{"compound": "adsorbed SiO on Ru(10-15)", "method": "detailed balance with unit sticking on rev-vdW-DF2", "remark": "this method missed its lab check on binding energies", "log10 k_des(200 °C) in s⁻¹": -27.2, "log10 k_des(300 °C) in s⁻¹": -19.6, "log10 k_des(400 °C) in s⁻¹": -14.2}
{"compound": "gas-phase reaction MoO2Br2 + Si(OOH)(OSiH3)3 → MoO2(OOSi(OSiH3)3)Br + HBr", "system": "second reactant: a molecular model of a hydroperoxide; surface modeled: silica", "method": "PW6B95-D3(BJ)//ωB97X-D3(BJ)", "remark": "not checked against measurements; another of the model's groups binds in the highest saddle, which may lie too low", "H(TS) − H(separated reactants) at 298 K on the singlet (S = 0) surface [kJ mol⁻¹]": 28.4}
{"compound": "clean Si-Co-Si trilayer-terminated CoSi2(111)", "system": "O atom (in C2F3O; bonded to C, and to Si of the surface) of reacted CF3COOH (split into OH (on Co and Si) and C2F3O (on Co and Si)), surface concentration Γ = 0.91 nm⁻²", "method": "RPBE ΔSCF on r2SCAN+rVV10 geometries", "remark": "its lab check passed, but had no case like this; other products may be lower", "O 1s core-electron binding energy (CEBE) from EF on a scale anchored to one measured line [eV]": 531.75}
{"compound": "asymmetric Σ3 (22-1)/(001) [1-10] tilt boundary in diamond-cubic carbon", "method": "r2SCAN meta-GGA", "remark": "a lower structure may exist", "minimum C-C distance [angstrom]": 1.43}
{"compound": "CuAu-I Ga0.5Al0.5As", "system": "molybdenum substitutional on aluminum, atomically ordered alloy", "method": "r2SCAN with HSE06 band edges", "remark": "less sure for a partly filled d or f shell", "(0/+1) thermodynamic transition level above the valence band edge [eV]": 1.03, "(0/+1) thermodynamic transition level below the conduction band edge [eV]": 0.82, "(-1/0) thermodynamic transition level above the valence band edge [eV]": 1.56, "(-1/0) thermodynamic transition level below the conduction band edge [eV]": 0.29}
{"compound": "CH(SiCl2)CHCHCHCH ring adsorbed on the Si-terminated (011) face of RhSi in the MnP structure (cell setting b < a < c)", "method": "RPBE//rev-vdW-DF2", "remark": "the same calculation in rev-vdW-DF2 missed its lab check", "energy of formation from HCl(g), SiH4(g), CH4(g) and H2(g) [eV]": 4.27}
{"compound": "hydroxylated monoclinic HfO2(-111) surface (2.3 terminal OH/nm², 2.3 bridging OH/nm²)", "system": "C atom (in C3H5O2; bonded to 3 H and C) of reacted EtCOOH (split into C3H5O2 (on Hf) and H (on O)), surface concentration Γ = 0.76 nm⁻²", "method": "r2SCAN ΔSCF on r2SCAN+rVV10 geometries", "remark": "its lab check passed, but had no case like this; other products may be lower", "C 1s BE (vs. E_vac of the adsorbate-free surface, one-point calibration to experiment) [eV]": 290.31}
{"compound": "the gas-phase reaction GeMe3(NSi2H6) → GeMe3 + NSi2H6", "system": "NSi2H6: disilylamido", "method": "PBE0-D3(BJ)", "remark": "not checked against measurements", "bond dissociation enthalpy at 298 K [kJ mol⁻¹]": 394.1, "reaction entropy at a temperature of 298 K and a pressure of 1 bar [J/(mol K)]": 195}
{"compound": "gaseous Rh(MeCp)⁻", "system": "quartet, anion of: (methylcyclopentadienyl)rhodium", "method": "ωB97X-D3(BJ)", "zero-point energy EZP [eV]": 2.997}
{"compound": "perovskite PrScO3", "system": "stress-free, space group Pnma, pseudocubic axes a ≤ b ≤ c", "method": "DFT-LDA", "remark": "the same calculation in r2SCAN+rVV10 missed its lab check", "soft TO mode frequency for E ∥ a [cm⁻¹]": 160, "soft-mode frequency along the b axis [cm⁻¹]": 175, "soft-mode frequency along the c axis [cm⁻¹]": 175, "fraction of the a-axis ionic permittivity due to the soft mode": 0.50, "soft-mode dielectric strength normalised to the sum over all polar phonons (E ∥ b)": 0.28, "fractional soft-mode contribution to ε_ion along c": 0.28}
{"compound": "the aqueous cleavage of the In-O bond of In(OH)2(H2O)-OIn(OH)2(H2O) (a cluster model of In2O3) by NH2OH (by its O)", "system": "3 further explicit waters, etchant at 1 mol/L, an alternative to the lowest path found, a path on which the metal first binds the new group", "method": "r2SCAN-D4/SMD//B3LYP-D4", "remark": "this method missed its lab check; the metal has fewer neighbors than in many solids, so may react far more easily than its film; the metal may hold too few waters; ωB97M-V's barriers on metals are below measured ones; forms with a further bridge, which can be much lower, were left out", "Gibbs energy of activation at 25 °C taken as the largest increase from the reactants or any preceding minimum [kJ mol⁻¹]": 48.1}
{"compound": "5-fold site of α-AlF3(01-12)", "system": "ligand transfer F* + SiCl4 → Cl* + SiFCl3, which hands Cl to a top Al atom (originally bonded to 5 F), 1.92 nm² supercell", "method": "RPBE//r2SCAN+rVV10", "remark": "r2SCAN+rVV10 missed its lab check on barriers; the ligand ends on another atom; this method's largest rise lies between other states", "maximum energy climb along the path through desorption, from any state to a later one [eV]": 1.22}
{"compound": "the gas-phase reaction CH2CCHC(CH2)OH → CH2CCHC(CH2)O + H", "method": "r2SCAN+rVV10//PBE0-D3(BJ)", "remark": "not checked against measurements", "molar enthalpy of reaction at 298 K [kJ mol⁻¹]": 330.6}
{"compound": "GaTa4Se8", "space_group": "F-43m", "system": "r2SCAN-relaxed structure", "method": "r2SCAN + Boltzmann transport with a constant mean free path", "remark": "this method missed its lab check", "weak-field ordinary Hall coefficient at 295 K [×10⁻¹⁰ m³/C]": -11.2}
{"compound": "MoSi2 (molybdenum disilicide)", "space_group": "I4/mmm", "system": "vacancy-mediated platinum diffusion, substitutional on the Si site, paired with a Si vacancy, chemical potentials limited by the elemental phases or spontaneous vacancy formation, competing compounds neglected", "method": "r2SCAN meta-GGA", "remark": "this method missed its lab check; may not be converged with the cell's size; an upper bound; diffusion in real samples may be far faster", "activation energy of diffusion with equilibrium vacancies, Mo-rich [eV]": 2.34, "activation energy of diffusion with equilibrium vacancies, Si-rich [eV]": 3.05}
{"compound": "non-crystalline InGaZnO4 formed by cooling at 270 kelvin per picosecond", "system": "O atom (bonded to 2 In and 2 Ga; 2.96 Å from the defect) at interstitial H (charge -1; as H on metal; nearest metals Ga at 1.7 Å, In at 2.0 Å, In at 2.7 Å, Ga at 3.1 Å and Ga at 3.1 Å)", "method": "r2SCAN meta-GGA", "remark": "such values missed their lab check; a learned potential made the glass; usually not the lowest form at this charge", "electric quadrupole coupling constant C_Q of the O-17 nucleus [MHz]": 1.33, "EFG asymmetry parameter η": 0.42}
{"compound": "Pca2₁ HfO2 with 3.12% Ca on cation sites, compensated by vacancies on 1.56% of O sites", "system": "(001) epitaxial film, biaxial strain of -2%, alloy modelled by one Hf31CaO63 SQS, spatially uniform switching via a tetragonal structure", "method": "HSE06 on r2SCAN+rVV10 geometries", "calculated bandgap energy (at the transition state) [eV]": 5.7}
{"compound": "AlN(10-10), with one OH on each top Al and one H on each top N", "system": "reaction O-H* + MoO2Cl2 → O-MoO2Cl* + HCl (first ligand exchange), 0.93 nm² cell", "method": "RPBE//r2SCAN+rVV10", "remark": "r2SCAN+rVV10 missed its lab check on barriers", "activation barrier relative to the adsorbed state [eV]": 0.79, "transition-state energy relative to the separated reactants [eV]": 0.83, "Ea,rev (from adsorbed products) [eV]": 0.35, "overall barrier height, largest energy difference between any state and a later, higher one, counting desorption [eV]": 0.83}
{"compound": "ZnTe (zinc telluride)", "space_group": "F-43m", "system": "1/6[11-2](111) slip, slip between the narrowly spaced planes (glide set), 3% out-of-plane compression, p–V-type work against that constant normal stress counted", "method": "r2SCAN meta-GGA", "remark": "not checked against measurements", "unstable stacking energy, atoms relaxed only perpendicular to the fault plane [mJ/m²]": 712, "position of the unstable stacking fault as a fraction of the slip vector (normal relaxation only)": 0.5, "ideal shear strength (atoms relaxed only normal to the slip plane) [GPa]": 9.61, "γ-surface energy at the full slip vector, atoms relaxed only perpendicular to the slip plane [mJ/m²]": 35.4}
{"compound": "molybdenite (molybdenum disulfide)", "space_group": "P63/mmc", "system": "aluminum at an interstitial site", "method": "DD-RSH-CAM", "remark": "a charge may not be stable; a lower state may be missing; this method missed its lab check", "(+2/+3) thermodynamic transition level above the valence band edge [eV]": 0.08, "(+2/+3) thermodynamic transition level below the conduction band edge [eV]": 1.38}
{"compound": "the gas-phase dissociative electron attachment e⁻ + ReOF → ReO + F⁻", "method": "PBE0-D3(BJ)//ωB97X-D3(BJ)", "remark": "not checked against measurements; a ground state's spin is unsure; lacks the spin-orbit correction", "0 K thermochemical threshold energy [eV]": 2.64}
{"compound": "supported Au_3 cluster on a single layer of WS2", "system": "most stable structure located, not reacted with the substrate", "method": "r2SCAN+rVV10", "remark": "this method missed its lab check", "energy gain per atom on clustering of isolated adatoms (positive if clustering is favorable) [eV]": 1.06, "E_(N−1) + E1 − EN (adsorbed clusters and isolated adatom) [eV]": 1.15, "excess energy per atom relative to the bulk metal [eV]": 1.80, "binding energy per atom relative to free atoms (positive = bound) [eV]": 2.02}
{"compound": "single gas-phase pair of neutral B and Rh atoms", "system": "zero of energy at infinitely separated atoms, lowest electronic state obtained", "method": "scalar-relativistic r2SCAN", "remark": "not checked against measurements", "energy relative to the separated atoms at R = 0.125 Å [eV]": 10303.9, "energy relative to the separated atoms at R = 0.15 Å [eV]": 7461.0, "energy relative to the separated atoms at R = 0.2 Å [eV]": 4399.7, "energy relative to the separated atoms at R = 0.25 Å [eV]": 2820.4, "energy relative to the separated atoms at R = 0.3 Å [eV]": 1860.8, "energy relative to the separated atoms at R = 0.35 Å [eV]": 1263.6}
{"compound": "CH3CHCH2 adsorbed on CoAl(110) exposing both Al and Co atoms", "method": "optB88-vdW//rev-vdW-DF2", "remark": "the same calculation in rev-vdW-DF2 missed its lab check", "binding energy to the surface (negative if bound) [eV]": -1.25, "ΔEf [CH4(g)/H2(g) reference] [eV]": 1.55}
{"compound": "As in place of one Ni atom 1.4 Å below the Al-terminated NiAl(100) surface", "method": "RPBE on rescaled rev-vdW-DF2 geometries", "remark": "the same calculation in rev-vdW-DF2 missed its lab check on pure metals; metastable, as the impurity lies over 1 eV lower away from the site", "energy of segregation from the corresponding site 4.3 Å deep to this site (negative if favorable) [eV]": -0.34}
{"compound": "single Mo adatom on Mo(110) with 25% of the surface-layer atoms replaced by Zr", "method": "r2SCAN+rVV10", "remark": "this method missed its lab check on metal adatoms; the added element's arrangement is assumed", "ΔE_ads from the free atom (negative = exothermic) [eV]": -4.926}
{"compound": "the reaction Ta(NH)Br2* → Ta(NH)Br* + Br* on N-terminated ε-TaN(10-11)", "method": "RPBE//rev-vdW-DF2", "remark": "this method puts whole depositions too far uphill", "reaction energy E_rxn, non-interacting separate adsorbates [eV]": -0.28}
{"compound": "silver at the coincidence-lattice interface of molybdenum (110) with the aluminum-terminated (0001) face of α-phase Al2O3", "system": "one solute atom per 0.77 nm², with Al2O3 strained 2.4% and -3.9% to fit a 11:4 surface-cell match at 7.1° rotation", "method": "DFT (PBEsol)", "remark": "not checked against measurements; an idealized interface, with no sites tried inside the Al2O3; the cell's two interfaces act on each other across the thin layer", "impurity segregation energy from substitutional solution in bulk molybdenum, energetically most favourable site (negative if bound) [eV]": -1.24}
{"compound": "single gas-phase pair of neutral Ni and Mo atoms", "system": "zero of energy at infinitely separated atoms, lowest electronic state obtained", "method": "scalar-relativistic ωB97M-V", "remark": "not checked against measurements", "energy relative to the separated atoms at R = 0.6 Å [eV]": 1012.0, "energy relative to the separated atoms at R = 0.7 Å [eV]": 542.8, "energy relative to the separated atoms at R = 0.8 Å [eV]": 305.0, "energy relative to the separated atoms at R = 0.9 Å [eV]": 178.8, "energy relative to the separated atoms at R = 1 Å [eV]": 107.6, "energy relative to the separated atoms at R = 1.1 Å [eV]": 65.16}
{"compound": "gas-phase reaction As(OiPr)3 → AsH(OiPr)2 + Me2CO", "method": "ωB97M-V//PBE0-D3(BJ)", "remark": "not checked against measurements", "reaction enthalpy change, ΔH_rxn (298 K) [kJ mol⁻¹]": 96.3, "reaction Gibbs free energy at 298 K and 1 bar [kJ mol⁻¹]": 39, "reaction Gibbs free energy at 500 K and 1 bar [kJ mol⁻¹]": -1, "reaction Gibbs free energy at 700 K and 1 bar [kJ mol⁻¹]": -40}
{"compound": "monoclinic HfO2(001) on amorphous SiO2", "system": "Si atom (bonded to 4 O at 1.59 to 1.69 Å; 5.5 Å from the defect's centre; 1.2 Å into the amorphous SiO2 from the interface) at interstitial H (charge +1; 0.4 Å into the amorphous SiO2 from the interface) in a stack", "method": "r2SCAN ΔSCF on HSE06 geometries", "remark": "atoms' shifts narrowly missed their lab check; one small model of the interface; the frozen core made Si's shifts 12% too large in test molecules", "ΔEB(Si 2p) referenced to the average line position inside the a-SiO2 layer without the defect [eV]": 0.07}
{"compound": "tetragonal (P42/nmc) ZrO2 with Al on 18.8% of the cation sites and compensating vacancies on 4.69% of the O sites", "system": "stress-free, one quasi-random Zr26Al6O61 cell", "method": "r2SCAN meta-GGA", "remark": "not checked against measurements; the tetragonal cell is distorted, and is tetragonal only on average", "average high-frequency dielectric constant ε∞": 4.63}